Calculated properties

Q: What does PET-MAD-S 1.6+D3(BJ) (machine-learned potential) give for CaSbSe2F [P4/nmm]?
A: The lowest optical phonon frequency at Γ (imaginary shown as negative) is -81.51 cm-1.

Q: What does SevenNet-l3i5 (machine-learned potential) give for Ca2Fe2Cu [Immm] (remark: not the ground state; doubtful: it relaxed to a cell whose proportions differ from the given one's by over 8%)?
A: The lowest optical phonon frequency at Γ (imaginary shown as negative) is 88.57 cm-1.

Q: What does PET-MAD-S 1.6 (machine-learned potential) give for BaLaPt [P4/nmm]?
A: The lowest optical phonon frequency at Γ (imaginary shown as negative) is 33.16 cm-1.

Task: estimate the MACE-MPA-0 (machine-learned potential) result for CrFe3N4 [Pc].
Answer: lowest optical phonon frequency at Γ (imaginary shown as negative) 25.38 cm-1

Q: What does PBEsol give for ZrAgGe2 [P4/nmm]?
A: The lowest optical phonon frequency at Γ (imaginary shown as negative) is 81.21 cm-1.

Task: estimate the PET-MAD-S 1.6 (machine-learned potential) result for MgCu2SiSSe3 [Cm].
Answer: lowest optical phonon frequency at Γ (imaginary shown as negative) 61.53 cm-1

Task: estimate the PET-MAD-S 1.6 (machine-learned potential) result for Cu2SnTe3 [Cmc2_1].
Answer: lowest optical phonon frequency at Γ (imaginary shown as negative) 35.34 cm-1

Task: estimate the PBEsol result for Lu6Zn4CdSi [Cmmm].
Answer: lowest optical phonon frequency at Γ (imaginary shown as negative) 46.77 cm-1

Task: estimate the HSE12 result for Y2AuPt3 [P4mm].
Answer: lowest optical phonon frequency at Γ (imaginary shown as negative) 35.42 cm-1

Q: What does PET-MAD-S 1.6 (machine-learned potential) give for CdTl4P4Se [R3m]?
A: The lowest optical phonon frequency at Γ (imaginary shown as negative) is 21.92 cm-1.

Q: What does rVV10 give for NpO2F2 [R-3m]?
A: The lowest optical phonon frequency at Γ (imaginary shown as negative) is 83.59 cm-1.

Task: estimate the PBEsol result for CaPdAu [Imma].
Answer: lowest optical phonon frequency at Γ (imaginary shown as negative) 58.55 cm-1

Task: estimate the MACE-MPA-0 (machine-learned potential) result for Sc10Sb3As5Te2 [Amm2].
Answer: lowest optical phonon frequency at Γ (imaginary shown as negative) 49.24 cm-1

Q: What does r2SCAN give for dhcp Al (+1.5% isotropic strain within the (0001) plane)?
A: The lowest optical phonon frequency at Γ (imaginary shown as negative) is 98.20 cm-1.

Task: estimate the r2SCAN+D3(BJ) result for CH4N2O [P21212] (at 0.5 GPa).
Answer: lowest optical phonon frequency at Γ (imaginary shown as negative) 85.57 cm-1

Q: What does r2SCAN+rVV10 give for Ta2Pt2Se5Te3 [P3m1]?
A: The lowest optical phonon frequency at Γ (imaginary shown as negative) is 14.26 cm-1.